Simulation summary

| Crystal | Space group | Case | Method | Work function [eV] |
|---|---|---|---|---|
| SiTe3 | Pnma | (001) surface, ending in SiTe3 over SiTe3 | r²SCAN+rVV10 | 5.00 |
| orthorhombic AlFeMn2(1 1 2) slab | No. 44 | AlFeMn2-terminated, with AlFeMn2 beneath | r2SCAN | 4.57 |